the (20-21) NiAs-type scandium monotelluride surface was studied in r²SCAN, where its work function equals 3.15 eV. Within the study of adsorption in HSE06+D4 (starting from r²SCAN's structures), the (110) surface of MnGa2I8 (C2/m) is found to have an adsorption energy of CO by HSE06+D4 of -0.10 eV. In5Mg3 (#139) was studied in r²SCAN, where its net moment equals 0.00 μB per atom. Within HSE06, CuRhS4Sn (#91) is found to have a calculated least direct gap of 2.19 eV, a calculated band gap with spin-orbit coupling of 2.15 eV, a density of 5.25 g/cm³ and an energy above competing phases of -95 meV/atom. O5STe (#2) was studied in r²SCAN, where its calculated band gap equals 3.90 eV. Within r²SCAN+rVV10, TiTe4 (P4/mcc) is found to have a net moment of 0.00 μB per atom. Within r²SCAN+rVV10, Cs15I48SrTa8 (#5) is found to have an energy of formation of -1.14 eV per atom. Within r²SCAN, the (401) AlGe2Sr3 surface (#12) is found to have a work function of 2.87 eV. The (100) surface of HgSnAs2 (I-42d) was studied in RPBE, where its surface energy equals 0.22 J/m². Within r²SCAN, CoNiSi4 (#166) is found to have an energy of formation of -0.42 eV per atom. Co2SiZn (#225) was studied in GGA-PBEsol, where its bulk modulus equals 227 GPa. Within HSE06, MnO3Zr (#148) is found to have a calculated least direct gap of 4.76 eV, a density of 5.26 g/cm³ and an energy above competing phases of 45 meV/atom.